Simulation summary

zinc-blende cadmium(II) telluride, interstitial H diffusion, path: the lowest for long-range travel, charge +1 | r2SCAN (remark: not checked against measurements) | energy barrier to migration with the cell volume changed hydrostatically by -1.5%: 0.503 eV | energy barrier to migration with the cell volume changed hydrostatically by +1.5%: 0.589 eV | E_m at -2% biaxial (001) in-plane strain, most favourable orientation: 0.452 eV | E_m at +2% biaxial (001) in-plane strain, most favourable orientation: 0.557 eV | lowest migration barrier over all orientations with uniaxial stress along [110] giving -1% strain: 0.498 eV | lowest migration barrier over all orientations with uniaxial stress along [110] giving +1% strain: 0.553 eV
fcc iridium, Ir-vacancy-assisted migration of Ir-site Ag, path: the lowest for long-range travel | PBEsol (remark: a rival form or path lies close; this method missed its lab check) | energy barrier to migration with the cell volume changed hydrostatically by -1.5%: 2.934 eV | energy barrier to migration with the cell volume changed hydrostatically by +1.5%: 2.698 eV | E_m at -2% biaxial (111) in-plane strain, most favourable orientation: 2.914 eV | E_m at +2% biaxial (111) in-plane strain, most favourable orientation: 2.495 eV | lowest migration barrier over all orientations with uniaxial stress along [100] giving -1% strain: 2.750 eV | lowest migration barrier over all orientations with uniaxial stress along [100] giving +1% strain: 2.638 eV
zincite (zinc monoxide), Zn-vacancy-assisted migration of Zn-site Si, path: the lowest for long-range travel within one plane, charge 0 | r2SCAN (remark: a rival form or path lies close; not checked against measurements) | energy barrier to migration with the cell volume changed hydrostatically by -1.5%: 2.528 eV | energy barrier to migration with the cell volume changed hydrostatically by +1.5%: 2.613 eV | hopping barrier for (001) biaxial strain of -2%: 2.535 eV | hopping barrier for (001) biaxial strain of +2%: 2.587 eV | lowest migration barrier over all orientations with uniaxial stress along [100] giving -1% strain: 2.560 eV | lowest migration barrier over all orientations with uniaxial stress along [100] giving +1% strain: 2.580 eV
hcp elemental ruthenium, Ru-vacancy-assisted migration of Ru-site vanadium, path: the lowest for long-range travel | PBEsol (remark: a rival form or path lies close; this method missed its lab check) | energy barrier to migration with the cell volume changed hydrostatically by -1.5%: 2.144 eV | energy barrier to migration with the cell volume changed hydrostatically by +1.5%: 2.018 eV | hopping barrier for (001) biaxial strain of -2%: 2.190 eV | hopping barrier for (001) biaxial strain of +2%: 1.928 eV | lowest migration barrier over all orientations with uniaxial stress along [100] giving -1% strain: 2.053 eV | lowest migration barrier over all orientations with uniaxial stress along [100] giving +1% strain: 2.018 eV
bromellite (beryllium monoxide), interstitial H diffusion, path: the lowest for long-range travel within one plane, charge -1 | r2SCAN (remark: not checked against measurements) | energy barrier to migration with the cell volume changed hydrostatically by -1.5%: 1.454 eV | energy barrier to migration with the cell volume changed hydrostatically by +1.5%: 1.300 eV | hopping barrier for (001) biaxial strain of -2%: 1.380 eV | hopping barrier for (001) biaxial strain of +2%: 1.370 eV | lowest migration barrier over all orientations with uniaxial stress along [100] giving -1% strain: 1.375 eV | lowest migration barrier over all orientations with uniaxial stress along [100] giving +1% strain: 1.375 eV
3C-carborundum, interstitial Ca diffusion, path: the lowest for long-range travel, charge +2 | r2SCAN (remark: a rival form or path lies close; not checked against measurements) | energy barrier to migration with the cell volume changed hydrostatically by -1.5%: 1.608 eV | energy barrier to migration with the cell volume changed hydrostatically by +1.5%: 1.566 eV | E_m at -2% biaxial (001) in-plane strain, most favourable orientation: 1.695 eV | E_m at +2% biaxial (001) in-plane strain, most favourable orientation: 1.569 eV | lowest migration barrier over all orientations with uniaxial stress along [110] giving -1% strain: 1.578 eV | lowest migration barrier over all orientations with uniaxial stress along [110] giving +1% strain: 1.543 eV
α-quartz SiO2 in P3221, Fe migration by the interstitial mechanism, path: the lowest for long-range travel along one line, charge +2 | r2SCAN (remark: the supercell may bias an open shell's anisotropy; not checked against measurements) | energy barrier to migration with the cell volume changed hydrostatically by -1.5%: 0.077 eV | energy barrier to migration with the cell volume changed hydrostatically by +1.5%: 0.073 eV | hopping barrier for (001) biaxial strain of -2%: 0.066 eV | hopping barrier for (001) biaxial strain of +2%: 0.083 eV | lowest migration barrier over all orientations with uniaxial stress along [100] giving -1% strain: 0.096 eV | lowest migration barrier over all orientations with uniaxial stress along [100] giving +1% strain: 0.074 eV
m-hafnium(IV) oxide, interstitial W diffusion, path: the lowest for long-range travel along one line, charge +2 | r2SCAN (remark: a change of spin could lower the barrier; a rival form or path lies close; a doubtful electronic state; not checked against measurements) | energy barrier to migration with the cell volume changed hydrostatically by -1.5%: 2.988 eV | energy barrier to migration with the cell volume changed hydrostatically by +1.5%: 2.831 eV | hopping barrier for (001) biaxial strain of -2%: 3.310 eV | hopping barrier for (001) biaxial strain of +2%: 2.518 eV | migration barrier E_m, uniaxially stressed along [100] to -1% strain: 2.913 eV | migration barrier E_m, uniaxially stressed along [100] to +1% strain: 2.909 eV
wurtzite aluminium nitride in P6₃mc, No. 186, interstitial S diffusion, path: the lowest for long-range travel, charge 0 | r2SCAN (remark: a rival form or path lies close; not checked against measurements) | energy barrier to migration with the cell volume changed hydrostatically by -1.5%: 1.357 eV | energy barrier to migration with the cell volume changed hydrostatically by +1.5%: 1.329 eV | hopping barrier for (001) biaxial strain of +2%: 1.243 eV | lowest migration barrier over all orientations with uniaxial stress along [100] giving -1% strain: 1.335 eV | lowest migration barrier over all orientations with uniaxial stress along [100] giving +1% strain: 1.309 eV
monoclinic gallium sesquioxide, interstitial Fe diffusion, path: the lowest for long-range travel along one line, charge +3 | r2SCAN (remark: a rival form or path lies close; the supercell may bias an open shell's anisotropy; not checked against measurements) | energy barrier to migration with the cell volume changed hydrostatically by -1.5%: 0.649 eV | energy barrier to migration with the cell volume changed hydrostatically by +1.5%: 0.690 eV | hopping barrier for (001) biaxial strain of -2%: 0.754 eV | hopping barrier for (001) biaxial strain of +2%: 0.629 eV | migration barrier E_m, uniaxially stressed along [100] to -1% strain: 0.677 eV | migration barrier E_m, uniaxially stressed along [100] to +1% strain: 0.677 eV
face-centered cubic platinum, interstitial F diffusion, path: the lowest for long-range travel | PBEsol (remark: this method missed its lab check) | energy barrier to migration with the cell volume changed hydrostatically by -1.5%: 0.706 eV | energy barrier to migration with the cell volume changed hydrostatically by +1.5%: 0.688 eV | E_m at +2% biaxial (111) in-plane strain, most favourable orientation: 0.518 eV | lowest migration barrier over all orientations with uniaxial stress along [100] giving -1% strain: 0.687 eV | lowest migration barrier over all orientations with uniaxial stress along [100] giving +1% strain: 0.688 eV
wurtzite GaN in P63mc, Zn migration by the interstitial mechanism, path: the lowest for long-range travel within one plane, charge +2 | r2SCAN (remark: a rival form or path lies close; not checked against measurements) | energy barrier to migration with the cell volume changed hydrostatically by -1.5%: 1.148 eV | energy barrier to migration with the cell volume changed hydrostatically by +1.5%: 0.998 eV | hopping barrier for (001) biaxial strain of -2%: 1.171 eV | hopping barrier for (001) biaxial strain of +2%: 0.968 eV | lowest migration barrier over all orientations with uniaxial stress along [100] giving -1% strain: 1.037 eV | lowest migration barrier over all orientations with uniaxial stress along [100] giving +1% strain: 1.022 eV
red copper oxide in Pn3̄m, No. 224, interstitial Li diffusion, path: the lowest for long-range travel, charge +1 | r2SCAN (remark: not checked against measurements) | energy barrier to migration with the cell volume changed hydrostatically by -1.5%: 0.136 eV | energy barrier to migration with the cell volume changed hydrostatically by +1.5%: 0.047 eV | E_m at -2% biaxial (001) in-plane strain, most favourable orientation: 0.080 eV | E_m at +2% biaxial (001) in-plane strain, most favourable orientation: 0.065 eV | lowest migration barrier over all orientations with uniaxial stress along [110] giving -1% strain: 0.085 eV | lowest migration barrier over all orientations with uniaxial stress along [110] giving +1% strain: 0.081 eV
fluorite-type cobalt disilicide, Si-vacancy-assisted migration of Si-site As, path: the lowest for long-range travel | PBEsol (remark: a rival form or path lies close; not checked against measurements) | energy barrier to migration with the cell volume changed hydrostatically by -1.5%: 1.817 eV | energy barrier to migration with the cell volume changed hydrostatically by +1.5%: 1.715 eV | E_m at -2% biaxial (001) in-plane strain, most favourable orientation: 1.693 eV | E_m at +2% biaxial (001) in-plane strain, most favourable orientation: 1.482 eV | lowest migration barrier over all orientations with uniaxial stress along [100] giving -1% strain: 1.706 eV | lowest migration barrier over all orientations with uniaxial stress along [100] giving +1% strain: 1.725 eV
cubic diamond (carbon), interstitial Cr diffusion, path: the lowest for long-range travel, charge 0 | r2SCAN (remark: a rival form or path lies close; this method missed its lab check) | energy barrier to migration with the cell volume changed hydrostatically by -1.5%: 3.243 eV | energy barrier to migration with the cell volume changed hydrostatically by +1.5%: 3.172 eV | E_m at -2% biaxial (001) in-plane strain, most favourable orientation: 3.105 eV | E_m at +2% biaxial (001) in-plane strain, most favourable orientation: 2.989 eV | lowest migration barrier over all orientations with uniaxial stress along [110] giving -1% strain: 3.331 eV
face-centered cubic elemental rhodium, Rh-vacancy-assisted migration of Rh-site Si, path: the lowest for long-range travel | PBEsol (remark: a rival form or path lies close; this method missed its lab check) | energy barrier to migration with the cell volume changed hydrostatically by -1.5%: 1.377 eV | energy barrier to migration with the cell volume changed hydrostatically by +1.5%: 1.246 eV | E_m at -2% biaxial (111) in-plane strain, most favourable orientation: 1.285 eV | E_m at +2% biaxial (111) in-plane strain, most favourable orientation: 1.124 eV | lowest migration barrier over all orientations with uniaxial stress along [100] giving -1% strain: 1.307 eV | lowest migration barrier over all orientations with uniaxial stress along [100] giving +1% strain: 1.230 eV
CaF2 in Fm-3m, Cu migration by the vacancy mechanism, path: the lowest for long-range travel, on Ca's site, paired with a vacancy of Ca, charge -2 | r2SCAN (remark: a rival form or path lies close; the supercell may bias an open shell's anisotropy; not checked against measurements) | energy barrier to migration with the cell volume changed hydrostatically by -1.5%: 1.931 eV | energy barrier to migration with the cell volume changed hydrostatically by +1.5%: 1.758 eV | E_m at -2% biaxial (001) in-plane strain, most favourable orientation: 1.845 eV | E_m at +2% biaxial (001) in-plane strain, most favourable orientation: 1.611 eV | lowest migration barrier over all orientations with uniaxial stress along [110] giving -1% strain: 1.821 eV | lowest migration barrier over all orientations with uniaxial stress along [110] giving +1% strain: 1.808 eV
hexagonal lanthanum sesquioxide, La-vacancy-assisted migration of La-site Fe, path: the lowest for long-range travel within one plane, charge -3 | r2SCAN (remark: a rival form or path lies close; the supercell may bias an open shell's anisotropy; not checked against measurements) | energy barrier to migration with the cell volume changed hydrostatically by -1.5%: 1.558 eV | lowest migration barrier over all orientations with uniaxial stress along [100] giving -1% strain: 1.466 eV | lowest migration barrier over all orientations with uniaxial stress along [100] giving +1% strain: 1.485 eV
diamond-cubic germanium, interstitial Be diffusion, path: the lowest for long-range travel, charge +2 | r2SCAN (remark: this method missed its lab check) | energy barrier to migration with the cell volume changed hydrostatically by -1.5%: 0.113 eV | energy barrier to migration with the cell volume changed hydrostatically by +1.5%: 0.153 eV | E_m at -2% biaxial (001) in-plane strain, most favourable orientation: 0.093 eV | E_m at +2% biaxial (001) in-plane strain, most favourable orientation: 0.159 eV | lowest migration barrier over all orientations with uniaxial stress along [110] giving -1% strain: 0.135 eV | lowest migration barrier over all orientations with uniaxial stress along [110] giving +1% strain: 0.152 eV
alpha-cobalt metal, Co-vacancy-assisted migration of Co-site Nb, path: the lowest for long-range travel | RPBE (remark: a rival form or path lies close; this method missed its lab check) | energy barrier to migration with the cell volume changed hydrostatically by -1.5%: 1.077 eV | energy barrier to migration with the cell volume changed hydrostatically by +1.5%: 0.975 eV | hopping barrier for (001) biaxial strain of -2%: 1.074 eV | hopping barrier for (001) biaxial strain of +2%: 0.960 eV | lowest migration barrier over all orientations with uniaxial stress along [100] giving -1% strain: 0.995 eV | lowest migration barrier over all orientations with uniaxial stress along [100] giving +1% strain: 0.987 eV
B31 nickel monosilicide, interstitial F diffusion, path: the lowest for long-range travel along one line | PBEsol (remark: a rival form or path lies close; not checked against measurements) | energy barrier to migration with the cell volume changed hydrostatically by -1.5%: 0.415 eV | energy barrier to migration with the cell volume changed hydrostatically by +1.5%: 0.501 eV | hopping barrier for (001) biaxial strain of -2%: 0.422 eV | hopping barrier for (001) biaxial strain of +2%: 0.504 eV | migration barrier E_m, uniaxially stressed along [100] to -1% strain: 0.437 eV | migration barrier E_m, uniaxially stressed along [100] to +1% strain: 0.482 eV
anatase TiO2 in I41/amd, Mn migration by the interstitial mechanism, path: the lowest for long-range travel, charge +3 | r2SCAN (remark: the supercell may bias an open shell's anisotropy; not checked against measurements) | energy barrier to migration with the cell volume changed hydrostatically by -1.5%: 0.985 eV | energy barrier to migration with the cell volume changed hydrostatically by +1.5%: 0.931 eV | hopping barrier for (001) biaxial strain of -2%: 0.852 eV | hopping barrier for (001) biaxial strain of +2%: 1.059 eV | lowest migration barrier over all orientations with uniaxial stress along [100] giving -1% strain: 0.869 eV | lowest migration barrier over all orientations with uniaxial stress along [100] giving +1% strain: 0.916 eV
zircon-type hafnium(IV) silicate, O-vacancy-assisted migration of O-site Cl, path: the lowest for long-range travel, charge +3 | r2SCAN (remark: a rival form or path lies close; not checked against measurements) | energy barrier to migration with the cell volume changed hydrostatically by -1.5%: 3.321 eV | energy barrier to migration with the cell volume changed hydrostatically by +1.5%: 3.191 eV | hopping barrier for (001) biaxial strain of -2%: 3.255 eV | hopping barrier for (001) biaxial strain of +2%: 3.184 eV | lowest migration barrier over all orientations with uniaxial stress along [100] giving -1% strain: 3.137 eV | lowest migration barrier over all orientations with uniaxial stress along [100] giving +1% strain: 3.120 eV
zinc-blende gallium monophosphide, interstitial N diffusion, path: the lowest for long-range travel, charge 0 | r2SCAN (remark: not checked against measurements) | energy barrier to migration with the cell volume changed hydrostatically by -1.5%: 1.413 eV | energy barrier to migration with the cell volume changed hydrostatically by +1.5%: 1.426 eV | E_m at -2% biaxial (001) in-plane strain, most favourable orientation: 1.468 eV | E_m at +2% biaxial (001) in-plane strain, most favourable orientation: 1.455 eV | lowest migration barrier over all orientations with uniaxial stress along [110] giving -1% strain: 1.459 eV | lowest migration barrier over all orientations with uniaxial stress along [110] giving +1% strain: 1.429 eV
rock-salt titanium(III) nitride, interstitial He diffusion, path: the lowest for long-range travel | PBEsol (remark: not checked against measurements) | energy barrier to migration with the cell volume changed hydrostatically by -1.5%: 0.856 eV | energy barrier to migration with the cell volume changed hydrostatically by +1.5%: 0.740 eV | E_m at -2% biaxial (001) in-plane strain, most favourable orientation: 0.636 eV | E_m at +2% biaxial (001) in-plane strain, most favourable orientation: 0.397 eV | lowest migration barrier over all orientations with uniaxial stress along [100] giving -1% strain: 0.688 eV | lowest migration barrier over all orientations with uniaxial stress along [100] giving +1% strain: 0.679 eV
body-centered cubic elemental tantalum, Ta-vacancy-assisted migration of Ta-site Au, path: the lowest for long-range travel | PBEsol (remark: this method missed its lab check) | energy barrier to migration with the cell volume changed hydrostatically by -1.5%: 1.326 eV | energy barrier to migration with the cell volume changed hydrostatically by +1.5%: 1.254 eV | E_m at -2% biaxial (110) in-plane strain, most favourable orientation: 1.256 eV | E_m at +2% biaxial (110) in-plane strain, most favourable orientation: 1.152 eV | lowest migration barrier over all orientations with uniaxial stress along [100] giving -1% strain: 1.302 eV | lowest migration barrier over all orientations with uniaxial stress along [100] giving +1% strain: 1.294 eV
zinc-blende ZnS in F-43m, Cl migration by the vacancy mechanism, path: the lowest for long-range travel, on S's site, paired with a vacancy of S, charge +1 | r2SCAN (remark: a rival form or path lies close; not checked against measurements) | energy barrier to migration with the cell volume changed hydrostatically by -1.5%: 2.892 eV | energy barrier to migration with the cell volume changed hydrostatically by +1.5%: 2.434 eV | E_m at +2% biaxial (001) in-plane strain, most favourable orientation: 2.396 eV | lowest migration barrier over all orientations with uniaxial stress along [110] giving -1% strain: 2.713 eV | lowest migration barrier over all orientations with uniaxial stress along [110] giving +1% strain: 2.543 eV
bixbyite In2O3 in Ia-3, S migration by the interstitial mechanism, path: the lowest for long-range travel, charge +2 | r2SCAN (remark: a rival form or path lies close; not checked against measurements) | energy barrier to migration with the cell volume changed hydrostatically by -1.5%: 1.445 eV | energy barrier to migration with the cell volume changed hydrostatically by +1.5%: 1.459 eV | E_m at -2% biaxial (001) in-plane strain, most favourable orientation: 1.415 eV | E_m at +2% biaxial (001) in-plane strain, most favourable orientation: 1.573 eV | lowest migration barrier over all orientations with uniaxial stress along [110] giving -1% strain: 1.449 eV | lowest migration barrier over all orientations with uniaxial stress along [110] giving +1% strain: 1.395 eV
sapphire (aluminum(III) oxide), interstitial He diffusion, path: the lowest for long-range travel, charge 0 | r2SCAN (remark: not checked against measurements) | energy barrier to migration with the cell volume changed hydrostatically by -1.5%: 2.404 eV | energy barrier to migration with the cell volume changed hydrostatically by +1.5%: 2.279 eV | hopping barrier for (001) biaxial strain of -2%: 2.668 eV | hopping barrier for (001) biaxial strain of +2%: 2.046 eV | lowest migration barrier over all orientations with uniaxial stress along [100] giving -1% strain: 2.374 eV | lowest migration barrier over all orientations with uniaxial stress along [100] giving +1% strain: 2.248 eV
C54 titanium disilicide in Fddd, No. 70, Si-vacancy-assisted migration of Si-site Ge, path: the lowest for long-range travel along one line | PBEsol (remark: a rival form or path lies close; not checked against measurements) | energy barrier to migration with the cell volume changed hydrostatically by -1.5%: 0.793 eV | energy barrier to migration with the cell volume changed hydrostatically by +1.5%: 0.755 eV | hopping barrier for (001) biaxial strain of -2%: 0.791 eV | hopping barrier for (001) biaxial strain of +2%: 0.757 eV | migration barrier E_m, uniaxially stressed along [100] to -1% strain: 0.802 eV | migration barrier E_m, uniaxially stressed along [100] to +1% strain: 0.748 eV
ordered Hf₀.₅Zr₀.₅O₂ in Pc, No. 7, interstitial Ge diffusion, an ordered alloy, path: the lowest for long-range travel along one line, charge +4 | r2SCAN (remark: a rival form or path lies close; not checked against measurements) | energy barrier to migration with the cell volume changed hydrostatically by -1.5%: 2.348 eV | energy barrier to migration with the cell volume changed hydrostatically by +1.5%: 2.484 eV | hopping barrier for (001) biaxial strain of -2%: 2.223 eV | hopping barrier for (001) biaxial strain of +2%: 2.686 eV | migration barrier E_m, uniaxially stressed along [100] to -1% strain: 2.369 eV | migration barrier E_m, uniaxially stressed along [100] to +1% strain: 2.481 eV
bcc molybdenum, Mo-vacancy-assisted migration of Mo-site Pt, path: the lowest for long-range travel | PBEsol (remark: a rival form or path lies close; this method missed its lab check) | energy barrier to migration with the cell volume changed hydrostatically by -1.5%: 1.347 eV | energy barrier to migration with the cell volume changed hydrostatically by +1.5%: 1.333 eV | E_m at -2% biaxial (110) in-plane strain, most favourable orientation: 1.295 eV | E_m at +2% biaxial (110) in-plane strain, most favourable orientation: 1.209 eV | lowest migration barrier over all orientations with uniaxial stress along [100] giving -1% strain: 1.311 eV | lowest migration barrier over all orientations with uniaxial stress along [100] giving +1% strain: 1.286 eV